First-principles data

| Compound | Symmetry | Method | Volume [Å³/atom] |
|---|---|---|---|
| MgTi2C | R-3m | PBEsol | 15 |
| Fe2CoMn3 | P2/m, #10 | CHGNet 0.3.0 (machine-learned potential) | 11 |